| Formula | Space group | Case | Functional | Result |
|---|---|---|---|---|
| Nb3P2Se5 | I4mm | - | r²SCAN | formation energy -0.8 eV/atom |
| BaPbTi2O6 | Pmm2 | - | r²SCAN | volumetric mass density 6.86 g/cc; atomisation energy per atom 6.10 eV/atom |
| ErOBr | R-3m | temperature: 300, mass of: Br, mass: 35.5 | Boltzmann equation in r²SCAN+rVV10, with Br's mass set to 35.5 | directionally averaged κL at room temperature from the r2SCAN phonon BTE with one element's mass altered 12.94 W/m-K; maximum directional κL at room temperature from the r2SCAN phonon Boltzmann transport equation with one element's mass modified 18.57 W/m-K; smallest principal component of the lattice thermal conductivity tensor at room temperature from the Boltzmann transport equation with r²SCAN and a modified mass for one element 1.70 W/m-K; κL,max/κL,min at room temperature (r²SCAN, BTE, mass of one element modified) 10.93; direction-averaged κL at room temperature without isotope scattering (r2SCAN phonon BTE, modified atomic mass for one element) 13.14 W/m-K; average phonon linewidth-to-frequency ratio at room temperature from the r2SCAN Boltzmann transport equation with the mass of one element modified 1.0 % |
| MgNbN2 | R-3m | - | PET-OMAD, harmonic (on a structure that the potential relaxed and DFT didn't) | wavenumber of the lowest-lying q = 0 optical phonon computed with an ML potential (negative for an unstable mode) 225 1/cm; highest zone-centre mode wavenumber from an ML force field neglecting LO/TO splitting 653 1/cm; minimum phonon frequency over cell-doubling q-points with a machine-learned interatomic potential (negative values denote imaginary frequencies) 102 1/cm; largest imaginary phonon frequency from a machine-learning potential (given as negative, 0 if none) 0 1/cm; phonon ω_max (MLIP) 684 1/cm; average phonon frequency from a machine-learning interatomic potential 370 1/cm |
| TiOBr2 | Imm2 | - | HSE06 | calculated smallest direct gap 2.71 eV |
| CsKNb2O6 | R3m | - | DD-r²SCANH with spin-orbit coupling | DD-r²SCANH direct–fundamental gap difference Eg,dir − Eg 0.03 eV |
| NaBaSb | P-62m | - | r²SCAN+rVV10 | electron effective mass for density of states calculations 0.46 m0; lightest principal electron mass 0.17 m0; maximum directional electron effective mass 0.85 m0; interband spacing to the next-higher band at the electron band edge 0.50 eV; density of states effective mass of holes mdh 0.46 m0; hole effective mass in the lightest direction 0.16 m0 |
| CeCoSi3 | I4mm | - | r²SCAN | maximum local moment m_max 0.65 μ_B; magnetic polarization J 0.00 T; abs((N_↑ − N_↓)/(N_↑ + N_↓)) at EF 0.0 %; min(E_non-FM) − EFM -9 meV per magnetic atom |